Calculated properties

Formula & System & Functional & Remark & k$_{t}$^2 [%] \\
\hline
wurtzite GaN with Lu on 50% of the cation sites & stress-free, one quasi-random Ga24Lu24N48 cell & r2SCAN+rVV10 & not checked against measurements & 21.4 \\
wurtzite GaN with In on 16.7% of the cation sites & (0001) film at +2% biaxial strain, one quasi-random Ga40In8N48 cell & r2SCAN meta-GGA & not checked against measurements & 3.5 \\
hexagonal wurtzite Al$_{0.75}$Sc$_{0.25}$N with 2.08% anion-site P doping & relaxed lattice parameters and positions (zero stress), one Al$_{36}$Sc$_{12}$PN$_{47}$ SQS, no configurational averaging & GGA-PBEsol & the same calculation in r2SCAN+rVV10 missed its lab check & 16.8 \\
wurtzite-structure AlN with 8.33% of its cation sites occupied by Y & (0001) layer biaxially strained by -3%, one Al$_{44}$Y$_{4}$N$_{48}$ quasirandom cell, no configurational averaging & DFT-LDA & the same calculation in r2SCAN+rVV10 missed its lab check & 4.3 \\
wurtzite-structure BeO with 8.33% of its cation sites occupied by Mg & relaxed lattice parameters and positions (zero stress), one Be$_{44}$Mg$_{4}$O$_{48}$ SQS, no configurational averaging & r2SCAN meta-GGA & not checked against measurements & 1.5 \\
wurtzite AlN with Ca on 8.33% of the cation sites and O on 8.33% of the anion sites & stress-free, one quasi-random Al44Ca4N44O4 cell & DFT-LDA & the same calculation in r2SCAN+rVV10 missed its lab check & 10.8 \\
wurtzite GaN alloyed with Ca and Si at 16.7% and 16.7% of the cation sites, respectively & (0001) layer biaxially strained by -2%, one Ga$_{32}$Ca$_{8}$Si$_{8}$N$_{48}$ quasirandom cell, no configurational averaging & r2SCAN meta-GGA & not checked against measurements; functionals disagree widely & 0.1 \\
wz-AlN with O impurities on 6.25% of anion lattice sites, compensated by vacancies on 2.08% of cation lattice sites & (0001)-oriented layer strained +2% along both in-plane axes, Al$_{47}$N$_{45}$O$_{3}$ cell & r2SCAN meta-GGA & the same calculation in r2SCAN+rVV10 missed its lab check & 11.2 \\
wurtzite GaN alloyed with Sr and Ge at 8.33% and 8.33% of the cation sites, respectively & relaxed lattice parameters and positions (zero stress), one Ga$_{40}$Sr$_{4}$Ge$_{4}$N$_{48}$ SQS, no configurational averaging & HSE06 hybrid DFT & not checked against measurements & 1.6 \\
wurtzite ZnS with Ca on 16.7% of the cation sites & stress-free, one quasi-random Zn40Ca8S48 cell & DFT-LDA & not checked against measurements; functionals disagree widely & 10.1 \\
wurtzite GaN alloyed with Ca and Ta at 33.3% and 16.7% of the cation sites, respectively & relaxed lattice parameters and positions (zero stress), one Ga$_{24}$Ca$_{16}$Ta$_{8}$N$_{48}$ SQS, no configurational averaging & r2SCAN+rVV10 & not checked against measurements; functionals disagree widely & 13.6 \\
wurtzite AlN alloyed with Be and Ge at 16.7% and 16.7% of the cation sites, respectively & relaxed lattice parameters and positions (zero stress), one Al$_{32}$Be$_{8}$Ge$_{8}$N$_{48}$ SQS, no configurational averaging & HSE06 hybrid DFT & the same calculation in r2SCAN+rVV10 missed its lab check & 4.0 \\
wurtzite ZnO & (0001) film at 0% biaxial strain & r2SCAN meta-GGA & not checked against measurements & 7.8 \\
wurtzite-structure ZnO with 4.17% of its cation sites occupied by Ca & relaxed lattice parameters and positions (zero stress), one Zn$_{46}$Ca$_{2}$O$_{48}$ SQS, no configurational averaging & HSE06 hybrid DFT & not checked against measurements & 8.3 \\
wurtzite AlN with Ca on 18.8% of the cation sites and compensating vacancies on 6.25% of the N sites & stress-free, one quasi-random Al39Ca9N45 cell & HSE06 hybrid DFT & the same calculation in r2SCAN+rVV10 missed its lab check & 5.3 \\
hexagonal wurtzite AlN with 2.08% anion-site P doping & σ = 0, Al$_{48}$PN$_{47}$ supercell & DFT-LDA & the same calculation in r2SCAN+rVV10 missed its lab check & 7.9 \\
wurtzite GaN with Mg on 25% of the cation sites and Ti on 25% of the cation sites & stress-free, one quasi-random Ga24Mg12Ti12N48 cell & HSE06 hybrid DFT & not checked against measurements & 5.6 \\
wurtzite GaN alloyed with Sr and Sn at 4.17% and 4.17% of the cation sites, respectively & relaxed lattice parameters and positions (zero stress), one Ga$_{44}$Sr$_{2}$Sn$_{2}$N$_{48}$ SQS, no configurational averaging & HSE06 hybrid DFT & not checked against measurements & 1.9 \\
w-Al$_{0.75}$Sc$_{0.25}$N:(Ca,O) with Ca substituting 4.17% of cations and O substituting 4.17% of anions & relaxed lattice parameters and positions (zero stress), one Al$_{34}$Sc$_{12}$Ca$_{2}$N$_{46}$O$_{2}$ SQS, no configurational averaging & DFT-LDA & the same calculation in r2SCAN+rVV10 missed its lab check & 20.1 \\
wurtzite AlN alloyed with Ga and Y at 8.33% and 8.33% of the cation sites, respectively & relaxed lattice parameters and positions (zero stress), one Al$_{40}$Ga$_{4}$Y$_{4}$N$_{48}$ SQS, no configurational averaging & GGA-PBEsol & the same calculation in r2SCAN+rVV10 missed its lab check & 8.2 \\
wurtzite AlN with Y on 25% of the cation sites, with the dopants filling whole columns along c & stress-free, Al36Y12N48 cell & DFT-LDA & the same calculation in r2SCAN+rVV10 missed its lab check & 11.8 \\
wurtzite-structure AlN with 41.7% of its cation sites occupied by In & relaxed lattice parameters and positions (zero stress), one Al$_{28}$In$_{20}$N$_{48}$ SQS, no configurational averaging & r2SCAN+rVV10 & this method missed its lab check & 5.2 \\
wurtzite-structure AlN with 41.7% of its cation sites occupied by Sc & (0001) layer biaxially strained by +1%, one Al$_{28}$Sc$_{20}$N$_{48}$ quasirandom cell, no configurational averaging & r2SCAN meta-GGA & the same calculation in r2SCAN+rVV10 missed its lab check; functionals disagree widely & 33.7 \\
wurtzite Al0.67Sc0.33N with Ti on 6.25% of the cation sites and compensating vacancies on 2.08% of the cation sites & stress-free, one quasi-random Al28Sc16Ti3N48 cell & DFT-LDA & the same calculation in r2SCAN+rVV10 missed its lab check & 36.6 \\
w-Al$_{0.67}$Sc$_{0.33}$N:(Zn,O) with Zn substituting 8.33% of cations and O substituting 8.33% of anions & relaxed lattice parameters and positions (zero stress), one Al$_{28}$Sc$_{16}$Zn$_{4}$N$_{44}$O$_{4}$ SQS, no configurational averaging & r2SCAN+rVV10 & this method missed its lab check & 24.9 \\
wurtzite-structure GaN with 4.17% of its cation sites occupied by B & (0001) layer biaxially strained by 0%, one Ga$_{46}$B$_{2}$N$_{48}$ quasirandom cell, no configurational averaging & DFT-LDA & not checked against measurements & 1.5 \\
wurtzite AlN alloyed with Mg and Sn at 16.7% and 16.7% of the cation sites, respectively & relaxed lattice parameters and positions (zero stress), one Al$_{32}$Mg$_{8}$Sn$_{8}$N$_{48}$ SQS, no configurational averaging & GGA-PBEsol & the same calculation in r2SCAN+rVV10 missed its lab check & 8.1 \\
wurtzite GaN alloyed with Mg and Mo at 6.25% and 2.08% of the cation sites, respectively & relaxed lattice parameters and positions (zero stress), one Ga$_{44}$Mg$_{3}$MoN$_{48}$ SQS, no configurational averaging & HSE06 hybrid DFT & not checked against measurements & 1.7 \\
wurtzite-structure Al$_{0.67}$Sc$_{0.33}$N with 16.7% of its cation sites occupied by B & (0001) layer biaxially strained by +2%, one Al$_{24}$Sc$_{16}$B$_{8}$N$_{48}$ quasirandom cell, no configurational averaging & DFT-LDA & the same calculation in r2SCAN+rVV10 missed its lab check & 27.2 \\
wurtzite-structure AlN with an overall cation-site B fraction of 8.33% and the dopants filling adjacent cation layers along c in turn & σ = 0, Al$_{44}$B$_{4}$N$_{48}$ supercell & r2SCAN+rVV10 & this method missed its lab check & 6.5 \\
wurtzite-structure AlN with 16.7% of its cation sites occupied by Sc & relaxed lattice parameters and positions (zero stress), one Al$_{40}$Sc$_{8}$N$_{48}$ SQS, no configurational averaging & r2SCAN+rVV10 & this method missed its lab check & 12.6 \\
wurtzite AlN alloyed with In and Y at 4.17% and 4.17% of the cation sites, respectively & relaxed lattice parameters and positions (zero stress), one Al$_{44}$In$_{2}$Y$_{2}$N$_{48}$ SQS, no configurational averaging & DFT-LDA & the same calculation in r2SCAN+rVV10 missed its lab check & 8.6 \\